Simulation summary

Q: What does ωB97M-V/SMD//B3LYP-D4 give for the second transition state in the aqueous cleavage of the Si-N bond of Si(OSi(OH)3)(OH)2-NHSiH3 (a cluster model of nitride with silica on it) by H2F3⁻ (3 further explicit waters, etchant at 1 mol/L, associative path; at this point: Si-N breaks)?
A: The Si-N Wiberg bond order (bond to the leaving group) is 0.18, the intrinsic atomic orbital charge on the central Si is 1.95 e and the intrinsic atomic orbital charge on the leaving N is -0.98 e.

Task: estimate the ωB97M-V/SMD//B3LYP-D4 result for the transition state of the second step of aqueous silicon–nitrogen bond cleavage by HF₂⁻ in the silicon nitride model compound Si(NH₂)₃–NH₂ (2 further explicit waters, etchant at 1 mol/L, associative path; at this point: Si-N breaks).
Answer: Si-N Wiberg bond order (bond to the leaving group) 0.14, intrinsic atomic orbital charge on the central Si 1.82 e and intrinsic atomic orbital charge on the leaving N -0.84 e

Q: What does ωB97M-V/SMD//B3LYP-D4 give for the first transition state in the aqueous cleavage of the Si-N bond of Si(OH)3-N(SiH3)2 (a cluster model of silicon nitride) by acetic acid (3 further explicit waters, etchant at 1 mol/L, associative path; at this point: Si-O forms)?
A: The Si-N Wiberg bond order (bond to the leaving group) is 0.56, the intrinsic atomic orbital charge on the central Si is 1.86 e, the intrinsic atomic orbital charge on the leaving N is -1.12 e and the Si-O Wiberg bond order (forming bond) is 0.07.

Task: estimate the ωB97M-V/SMD//B3LYP-D4 result for the second intermediate in the aqueous cleavage of the Si-N bond of Si(NH2)F2-N(SiH3)2 (a cluster model of silicon nitride) by F⁻ with NH4⁺ (3 further explicit waters, etchant at 1 mol/L, its parts already together, associative path; at this point: adduct).
Answer: Si-N Wiberg bond order (bond to the leaving group) 0.76, intrinsic atomic orbital charge on the central Si 1.96 e and intrinsic atomic orbital charge on the leaving N -1.32 e

Task: estimate the ωB97M-V/SMD//B3LYP-D4 result for the third transition structure of aqueous H₃PO₄ cleaving the Si-N bond of Si(CH₃)₂(NH₂)-NHSiH₃ (SiCN cluster model) with H₃O⁺ present (3 further explicit waters, etchant at 1 mol/L, its parts already together, associative path; at this point: Si-N breaks).
Answer: Si-N Wiberg bond order (bond to the leaving group) 0.09, intrinsic atomic orbital charge on the central Si 1.65 e and intrinsic atomic orbital charge on the leaving N -1.00 e

Q: What does ωB97M-V/SMD//B3LYP-D4 give for TS3, acid (H₃O⁺) hydrolysis of the Si-N bond of SiF₃-NHSi(CH₃)₃ (SiCN cluster), aq. (3 further explicit waters, etchant at 1 mol/L, associative path; at this point: H transfer)?
A: The Si-N Wiberg bond order (bond to the leaving group) is 0.56, the intrinsic atomic orbital charge on the central Si is 2.02 e and the intrinsic atomic orbital charge on the leaving N is -0.95 e.

Task: estimate the ωB97M-V/SMD//B3LYP-D4 result for the fourth transition state in the aqueous cleavage of the Si-N bond of Si(NHSiH3)2F-NHSiH3 (a cluster model of silicon nitride) by water (helped by acetic acid) (3 further explicit waters, etchant at 1 mol/L, associative path; at this point: Si-N breaks).
Answer: Si-N Wiberg bond order (bond to the leaving group) 0.12, intrinsic atomic orbital charge on the central Si 1.86 e and intrinsic atomic orbital charge on the leaving N -1.00 e

Task: estimate the ωB97M-V/SMD//B3LYP-D4 result for intermediate 2 of the aqueous Si(NHSiH₃)₂(NH₂)-NHSiH₃ + H₂F₃⁻ reaction (silicon nitride cluster model, Si–N cleavage) (3 further explicit waters, etchant at 1 mol/L, associative path; at this point: adduct).
Answer: Si-N Wiberg bond order (bond to the leaving group) 0.81, intrinsic atomic orbital charge on the central Si 1.75 e, intrinsic atomic orbital charge on the leaving N -1.17 e and Si-F Wiberg bond order (new bond) 0.44